Relaxed structures from a DFT study of B on Ga's site at the Ga core of the perfect 60° dislocation in GaAs (F-43m)

They can include metastable forms and reference structures, such as a clean host or a free molecule. Learned potentials proposed many of the starting structures, and made any amorphous part.

The defect in the dipole's cell (As288BGa287, charge -2), relaxed in r2SCAN:
576
Lattice="18.9511 -19.7375 -0.8986 22.6495 19.7375 0.508 0 0 16.0337" pbc="T T T"
As 24.876 -0.413 -0.205
Ga 27.127 0.497 -0.208
As 23.034 -3.698 0.008
Ga 18.34 -2.882 -0.004
Ga 25.344 -2.849 0.015
Ga 23.191 -6.16 0.137
As 16.102 -3.757 0.083
As 20.637 -16.861 0.203
Ga 23.017 -16.025 0.201
As 23.187 -13.557 0.23
Ga 25.552 -12.761 0.248
As 25.609 -10.268 0.225
Ga 20.928 -9.449 0.217
As 20.881 -6.987 0.158
As 27.966 -6.905 0.199
Ga 16.266 -6.199 0.22
As 30.361 -3.422 0.17
Ga 16.101 -16.044 0.262
As 16.268 -13.588 0.322
Ga 18.571 -12.743 0.261
As 18.623 -10.286 0.262
Ga 27.954 -9.425 0.268
Ga 30.307 -5.968 0.272
Ga 14.059 -9.493 0.382
As 14.009 -7.068 0.386
Ga 11.645 -3.021 0.412
As 11.137 -0.646 0.382
As 11.776 -10.309 0.509
Ga 32.888 -2.724 0.468
Ga 9.474 -6.373 0.619
As 7.161 -7.052 0.725
As 9.471 -3.99 0.742
As 40.416 -0.436 0.657
As 33.465 -0.314 0.729
Ga 35.869 0.423 0.681
As 36.445 2.849 0.831
Ga 5.167 -2.857 0.874
Ga 1.185 0.441 1.043
Ga 32.117 3.928 1.025
Ga 34.421 7.016 0.961
As 5.703 -0.441 1.068
Ga 8.129 0.331 1.066
As 8.818 2.743 1.134
As 32.106 6.325 1.065
As 11.315 6.004 1.25
Ga 29.813 10.276 1.166
As 29.919 2.959 1.264
Ga 11.357 3.452 1.27
Ga 13.651 6.927 1.331
Ga 27.565 7.072 1.26
As 13.658 9.448 1.274
As 27.522 9.493 1.266
Ga 16.003 10.275 1.348
As 16.065 12.761 1.349
Ga 25.33 13.589 1.342
Ga 25.458 3.74 1.422
As 18.407 6.15 1.411
As 25.314 6.187 1.361
Ga 20.713 6.981 1.409
As 20.67 9.443 1.378
Ga 22.974 10.281 1.355
As 23.027 12.738 1.38
Ga 18.423 13.559 1.393
As 25.5 16.041 1.418
As 14.449 -0.544 1.547
As 16.257 2.834 1.468
As 23.219 2.86 1.513
Ga 18.56 3.684 1.498
As 18.619 16.021 1.451
Ga 20.988 16.864 1.463
Ga 16.68 0.386 1.67
Ga 23.635 0.419 1.739
As 21.375 -0.439 1.751
As 28.574 -0.149 1.797
B 30.214 1.026 1.836
As 19.526 -3.716 2.021
Ga 21.805 -2.879 1.981
As 26.67 -3.571 2.053
Ga 14.934 -2.93 2.07
Ga 29.036 -2.632 2.108
Ga 19.525 -16.024 2.215
Ga 22.039 -12.726 2.235
As 22.102 -10.257 2.222
Ga 24.435 -9.428 2.218
As 17.421 -7.017 2.223
As 24.417 -6.944 2.153
Ga 19.7 -6.171 2.153
Ga 26.749 -6.071 2.176
As 17.189 -16.886 2.251
As 19.707 -13.563 2.256
Ga 15.159 -12.746 2.339
As 29.12 -10.312 2.289
Ga 17.476 -9.466 2.27
As 31.48 -6.879 2.304
As 15.192 -10.307 2.37
Ga 12.87 -6.268 2.408
Ga 33.857 -6.109 2.447
As 12.751 -3.855 2.395
Ga 10.637 -9.528 2.537
As 34.008 -3.631 2.493
As 10.614 -7.128 2.595
Ga 36.437 -2.864 2.559
Ga 32.151 0.741 2.587
As 36.952 -0.434 2.668
Ga 39.329 0.417 2.669
Ga 6.074 -6.209 2.754
Ga 8.461 -3.096 2.789
Ga 35.41 3.751 2.849
As 6.158 -3.777 2.853
As 35.518 6.183 2.939
As 2.263 -0.415 3.04
As 33.128 3.006 2.981
As 9.047 -0.729 3.093
Ga 4.641 0.436 3.071
As 5.199 2.863 3.1
Ga 7.648 3.621 3.134
Ga 30.987 7.108 3.095
As 30.964 9.512 3.147
Ga 28.769 3.895 3.208
As 7.758 6.114 3.157
As 28.712 6.309 3.248
Ga 10.139 6.896 3.232
As 12.672 2.706 3.312
Ga 12.489 10.331 3.257
Ga 26.395 10.305 3.286
As 26.426 12.742 3.33
Ga 13.149 0.236 3.43
As 26.597 2.923 3.436
Ga 14.991 3.637 3.43
As 14.879 6.122 3.358
As 21.884 6.159 3.418
Ga 17.208 6.966 3.402
Ga 24.164 7.006 3.368
As 17.181 9.443 3.362
As 24.113 9.456 3.352
Ga 19.509 10.264 3.382
As 19.572 12.729 3.395
Ga 21.899 13.565 3.393
Ga 24.428 16.889 3.438
As 19.772 2.856 3.526
Ga 22.047 3.702 3.499
As 22.095 16.022 3.455
As 17.906 -0.446 3.721
Ga 20.169 0.409 3.715
Ga 27.115 0.511 3.685
As 24.869 -0.412 3.766
As 23.033 -3.698 4.011
Ga 18.341 -2.88 4.003
Ga 25.341 -2.848 4.008
Ga 23.191 -6.16 4.14
As 16.104 -3.755 4.091
As 20.636 -16.861 4.21
Ga 23.016 -16.025 4.208
As 23.186 -13.557 4.237
As 25.609 -10.268 4.232
Ga 20.928 -9.449 4.223
As 20.882 -6.987 4.164
As 27.965 -6.904 4.205
Ga 16.268 -6.196 4.227
As 30.354 -3.422 4.184
Ga 16.097 -16.044 4.264
As 16.265 -13.587 4.327
Ga 25.551 -12.761 4.255
Ga 18.57 -12.743 4.266
As 18.622 -10.286 4.268
Ga 27.954 -9.424 4.272
Ga 30.306 -5.97 4.276
Ga 14.065 -9.486 4.389
As 14.013 -7.062 4.394
Ga 11.646 -3.02 4.421
As 11.138 -0.646 4.391
As 11.783 -10.296 4.517
Ga 32.861 -2.694 4.483
Ga 9.475 -6.373 4.627
As 33.335 -0.246 4.582
Ga 35.794 0.442 4.635
As 7.162 -7.052 4.734
As 40.415 -0.437 4.66
As 9.472 -3.99 4.751
As 36.437 2.854 4.83
Ga 5.168 -2.858 4.883
Ga 1.185 0.44 5.05
Ga 32.126 3.954 5.002
Ga 34.434 7.032 4.965
As 5.705 -0.441 5.076
Ga 8.13 0.331 5.074
As 8.818 2.743 5.142
As 32.124 6.348 5.073
As 29.881 3.137 5.209
Ga 29.814 10.277 5.175
Ga 11.358 3.452 5.278
As 11.315 6.004 5.257
Ga 13.651 6.928 5.339
Ga 27.561 7.078 5.266
As 13.658 9.449 5.282
As 27.521 9.498 5.277
Ga 25.449 3.745 5.431
As 18.407 6.15 5.42
As 25.313 6.191 5.372
Ga 20.714 6.981 5.418
As 20.671 9.442 5.387
Ga 16.003 10.276 5.357
Ga 22.975 10.28 5.364
As 23.028 12.737 5.388
As 16.065 12.762 5.355
Ga 18.423 13.56 5.401
Ga 25.331 13.588 5.351
As 25.502 16.04 5.426
As 16.257 2.834 5.477
As 23.214 2.862 5.521
Ga 18.56 3.684 5.506
As 18.617 16.022 5.456
Ga 20.987 16.863 5.469
As 14.449 -0.543 5.556
Ga 16.68 0.386 5.678
Ga 23.647 0.423 5.73
As 21.383 -0.437 5.754
As 28.27 -0.357 5.778
As 19.528 -3.714 6.027
Ga 21.807 -2.878 5.986
As 26.613 -3.648 6.059
Ga 14.935 -2.929 6.078
Ga 28.963 -2.755 6.12
Ga 30.253 0.911 6.056
Ga 19.521 -16.027 6.22
Ga 22.033 -12.734 6.242
As 22.092 -10.268 6.229
Ga 24.423 -9.449 6.226
As 17.424 -7.014 6.231
As 24.393 -6.973 6.161
Ga 19.703 -6.169 6.16
Ga 26.721 -6.125 6.186
As 17.183 -16.887 6.253
As 19.702 -13.566 6.262
Ga 15.172 -12.736 6.347
As 29.119 -10.311 6.295
Ga 17.482 -9.461 6.278
As 31.479 -6.879 6.31
As 15.198 -10.299 6.378
Ga 12.871 -6.267 6.416
Ga 33.854 -6.104 6.449
As 12.752 -3.854 6.404
Ga 10.639 -9.526 6.545
As 34.012 -3.62 6.484
As 10.615 -7.126 6.604
Ga 36.439 -2.855 6.562
As 36.912 -0.418 6.631
Ga 39.308 0.419 6.656
Ga 32.549 0.708 6.743
Ga 6.075 -6.209 6.763
Ga 8.461 -3.096 6.798
As 6.159 -3.777 6.862
Ga 35.444 3.775 6.857
As 35.533 6.202 6.947
As 2.265 -0.417 7.046
As 33.157 3.069 6.98
As 9.047 -0.728 7.102
Ga 4.642 0.436 7.078
As 5.198 2.863 7.108
Ga 7.647 3.621 7.141
Ga 30.992 7.11 7.101
Ga 28.759 3.924 7.217
As 7.758 6.114 7.164
Ga 10.138 6.897 7.24
As 30.965 9.514 7.157
As 12.672 2.705 7.32
As 28.708 6.329 7.263
Ga 12.489 10.33 7.265
Ga 26.394 10.307 7.297
As 26.426 12.743 7.34
Ga 13.149 0.236 7.44
As 26.598 2.918 7.442
Ga 14.991 3.636 7.439
As 14.879 6.122 7.367
As 21.884 6.158 7.428
Ga 17.208 6.965 7.41
Ga 24.163 7.007 7.38
As 17.182 9.442 7.369
As 24.113 9.457 7.362
Ga 19.51 10.263 7.391
As 19.573 12.728 7.402
Ga 21.9 13.565 7.402
Ga 24.429 16.887 7.446
As 19.77 2.856 7.536
Ga 22.045 3.701 7.511
As 22.095 16.022 7.462
As 17.908 -0.446 7.728
Ga 20.171 0.409 7.72
Ga 27.053 0.499 7.732
As 24.828 -0.428 7.789
As 23.022 -3.706 8.022
Ga 18.342 -2.88 8.011
Ga 25.33 -2.866 8.022
As 16.104 -3.754 8.1
As 20.634 -16.862 8.215
Ga 23.015 -16.027 8.215
As 23.184 -13.56 8.245
As 25.606 -10.275 8.24
Ga 20.927 -9.452 8.232
As 20.877 -6.991 8.173
As 27.96 -6.918 8.215
Ga 16.269 -6.195 8.235
Ga 23.185 -6.169 8.151
As 30.344 -3.433 8.192
Ga 16.111 -16.04 8.274
As 16.271 -13.584 8.337
Ga 25.55 -12.765 8.263
Ga 18.573 -12.743 8.276
As 18.622 -10.286 8.277
Ga 27.953 -9.434 8.282
Ga 30.304 -5.982 8.286
Ga 14.067 -9.484 8.398
As 14.013 -7.061 8.402
Ga 11.646 -3.02 8.43
As 11.138 -0.645 8.401
As 11.784 -10.294 8.526
Ga 32.882 -2.738 8.495
Ga 9.475 -6.373 8.636
As 7.162 -7.052 8.743
As 40.407 -0.433 8.651
As 33.505 -0.319 8.71
Ga 35.906 0.438 8.68
As 9.472 -3.99 8.76
As 36.453 2.864 8.843
Ga 5.167 -2.858 8.892
Ga 1.18 0.441 9.049
Ga 32.133 3.957 9.022
Ga 34.439 7.035 8.974
As 5.703 -0.441 9.085
Ga 8.129 0.33 9.083
As 32.127 6.35 9.081
As 8.817 2.742 9.15
As 29.891 3.123 9.203
Ga 29.815 10.276 9.185
Ga 11.357 3.452 9.286
As 11.314 6.004 9.265
Ga 13.651 6.927 9.347
Ga 27.558 7.082 9.285
As 13.658 9.448 9.289
As 27.52 9.501 9.29
Ga 25.453 3.737 9.443
As 18.408 6.149 9.429
As 25.313 6.186 9.382
Ga 20.714 6.98 9.428
As 20.671 9.442 9.396
Ga 16.002 10.276 9.361
Ga 22.975 10.281 9.374
As 23.028 12.738 9.398
As 16.064 12.764 9.358
Ga 18.423 13.562 9.406
Ga 25.332 13.586 9.363
As 25.501 16.039 9.436
As 16.257 2.833 9.486
As 23.214 2.859 9.532
Ga 18.561 3.683 9.516
As 18.619 16.025 9.457
Ga 20.989 16.866 9.474
As 14.452 -0.543 9.565
Ga 16.684 0.386 9.687
As 21.369 -0.441 9.769
As 28.273 -0.355 9.795
Ga 23.627 0.419 9.754
As 19.524 -3.717 10.038
Ga 21.802 -2.882 9.999
As 26.61 -3.654 10.07
Ga 14.936 -2.929 10.087
Ga 28.959 -2.763 10.131
Ga 30.276 0.895 10.069
Ga 19.527 -16.025 10.23
As 22.092 -10.269 10.239
Ga 24.423 -9.451 10.235
As 17.422 -7.015 10.24
As 24.391 -6.976 10.171
Ga 19.701 -6.171 10.17
Ga 26.72 -6.132 10.196
As 17.193 -16.884 10.265
As 19.705 -13.566 10.273
Ga 22.035 -12.735 10.251
As 29.119 -10.316 10.306
Ga 17.481 -9.462 10.288
As 31.479 -6.886 10.321
Ga 15.174 -12.735 10.357
As 15.197 -10.299 10.387
Ga 12.871 -6.268 10.425
As 12.753 -3.854 10.413
Ga 33.858 -6.122 10.46
As 34.024 -3.643 10.502
Ga 10.638 -9.527 10.555
As 10.615 -7.127 10.613
Ga 36.454 -2.866 10.573
As 36.981 -0.436 10.669
Ga 39.35 0.417 10.676
Ga 6.074 -6.21 10.772
Ga 8.46 -3.097 10.807
Ga 32.579 0.715 10.767
As 6.157 -3.778 10.871
Ga 35.454 3.778 10.872
As 33.165 3.076 10.997
As 35.535 6.204 10.958
As 9.046 -0.729 11.111
As 2.256 -0.413 11.052
Ga 4.637 0.436 11.085
As 5.196 2.863 11.116
Ga 30.995 7.105 11.113
Ga 7.646 3.619 11.15
Ga 28.768 3.902 11.235
As 7.757 6.111 11.174
Ga 10.137 6.893 11.249
As 30.965 9.51 11.166
As 12.671 2.705 11.329
As 28.715 6.311 11.27
Ga 12.489 10.325 11.274
Ga 26.397 10.299 11.315
Ga 13.149 0.236 11.447
Ga 14.99 3.636 11.447
As 14.879 6.122 11.375
As 21.886 6.157 11.438
Ga 17.207 6.966 11.418
Ga 24.166 7.004 11.391
As 17.18 9.443 11.376
As 24.114 9.454 11.372
Ga 19.508 10.265 11.398
As 19.571 12.731 11.409
As 26.426 12.737 11.352
Ga 21.899 13.567 11.409
As 19.773 2.855 11.546
As 26.601 2.91 11.454
Ga 22.049 3.699 11.524
As 22.094 16.026 11.469
Ga 24.427 16.891 11.453
As 17.909 -0.446 11.741
Ga 20.173 0.409 11.739
As 24.829 -0.432 11.802
Ga 27.056 0.491 11.76
As 23.022 -3.708 12.032
Ga 18.342 -2.88 12.022
Ga 25.331 -2.87 12.036
As 16.104 -3.755 12.109
As 20.636 -16.861 12.228
Ga 23.016 -16.027 12.226
As 25.606 -10.274 12.25
Ga 20.926 -9.452 12.242
As 20.876 -6.992 12.183
As 27.961 -6.918 12.224
Ga 16.269 -6.196 12.245
Ga 23.184 -6.17 12.16
As 30.348 -3.433 12.2
Ga 16.113 -16.04 12.285
As 16.271 -13.584 12.347
As 23.185 -13.56 12.255
Ga 25.55 -12.765 12.273
Ga 18.574 -12.743 12.285
As 18.622 -10.287 12.287
Ga 27.953 -9.434 12.291
Ga 30.305 -5.982 12.295
Ga 14.065 -9.487 12.408
As 14.013 -7.063 12.412
Ga 11.645 -3.021 12.438
As 11.137 -0.646 12.408
As 11.782 -10.298 12.535
Ga 32.892 -2.742 12.503
Ga 9.474 -6.375 12.645
As 40.419 -0.435 12.679
As 33.536 -0.329 12.715
Ga 35.928 0.433 12.688
As 7.161 -7.055 12.751
As 9.471 -3.991 12.768
Ga 5.165 -2.857 12.9
As 36.457 2.861 12.855
Ga 32.126 3.946 13.042
Ga 34.436 7.03 12.986
As 5.7 -0.44 13.092
Ga 8.127 0.331 13.091
Ga 1.186 0.441 13.067
As 32.125 6.341 13.093
As 8.816 2.742 13.159
As 29.895 3.086 13.219
Ga 29.813 10.273 13.194
Ga 11.356 3.451 13.295
As 11.314 6.003 13.275
Ga 27.574 7.048 13.307
As 13.658 9.447 13.3
As 27.527 9.476 13.302
As 18.406 6.15 13.436
As 25.316 6.183 13.391
Ga 13.65 6.926 13.356
Ga 20.713 6.981 13.435
As 20.669 9.443 13.403
Ga 16.003 10.272 13.372
Ga 22.973 10.282 13.381
As 23.026 12.739 13.405
As 16.066 12.757 13.371
Ga 18.424 13.558 13.417
Ga 25.329 13.591 13.368
As 25.499 16.042 13.443
As 16.256 2.833 13.494
As 23.223 2.858 13.543
Ga 18.56 3.684 13.524
Ga 25.462 3.737 13.459
As 18.624 16.021 13.473
Ga 20.993 16.865 13.485
As 14.448 -0.544 13.573
Ga 16.679 0.385 13.696
As 21.387 -0.437 13.784
As 28.278 -0.359 13.816
Ga 23.652 0.42 13.78
As 19.528 -3.714 14.048
Ga 21.807 -2.879 14.011
As 26.613 -3.652 14.082
Ga 14.934 -2.931 14.096
Ga 28.964 -2.76 14.139
Ga 30.303 0.85 14.073
Ga 19.525 -16.026 14.242
As 22.092 -10.268 14.248
Ga 24.423 -9.449 14.244
As 17.423 -7.015 14.249
As 24.392 -6.974 14.18
Ga 19.702 -6.17 14.18
Ga 26.72 -6.127 14.204
As 17.189 -16.886 14.278
As 19.704 -13.566 14.282
Ga 22.034 -12.734 14.26
As 29.119 -10.312 14.316
Ga 17.48 -9.462 14.297
As 31.479 -6.881 14.332
Ga 15.17 -12.738 14.367
As 15.196 -10.301 14.397
Ga 12.869 -6.27 14.434
As 12.751 -3.856 14.421
Ga 33.859 -6.12 14.47
As 34.027 -3.644 14.513
Ga 10.635 -9.531 14.563
As 10.613 -7.131 14.621
Ga 36.452 -2.863 14.583
As 36.961 -0.433 14.699
Ga 39.336 0.417 14.694
Ga 6.073 -6.209 14.779
Ga 8.46 -3.096 14.814
Ga 32.592 0.685 14.765
As 6.157 -3.777 14.878
Ga 35.444 3.77 14.884
As 33.159 3.057 15.01
As 35.531 6.197 14.968
As 9.045 -0.729 15.118
As 2.263 -0.414 15.066
Ga 4.641 0.437 15.097
As 5.198 2.864 15.126
Ga 30.986 7.102 15.121
Ga 7.647 3.621 15.159
As 7.758 6.114 15.183
As 30.962 9.506 15.174
As 12.671 2.705 15.337
Ga 28.809 3.832 15.291
As 28.727 6.261 15.297
Ga 10.138 6.896 15.259
Ga 12.489 10.329 15.284
Ga 26.395 10.304 15.312
As 14.879 6.122 15.384
As 21.884 6.158 15.444
Ga 17.207 6.966 15.427
Ga 24.163 7.005 15.396
As 17.18 9.442 15.387
As 24.113 9.456 15.377
Ga 19.509 10.264 15.407
As 19.572 12.729 15.42
As 26.425 12.741 15.355
Ga 21.899 13.566 15.419
Ga 13.148 0.236 15.456
As 26.61 2.903 15.465
Ga 14.99 3.636 15.455
Ga 22.048 3.7 15.529
As 22.094 16.024 15.481
Ga 24.427 16.89 15.463
As 19.771 2.856 15.552
As 17.905 -0.447 15.746
Ga 20.168 0.408 15.742
